Calculated properties

PtSn2S4Se2 (space group C2/m) by DFT-LDA -> reciprocal of the direction-averaged inverse hole effective mass 0.445 m_e
Sr2SbI (space group R-3m) by hybrid DFT (HSE06) -> average electron effective mass 0.39 m_e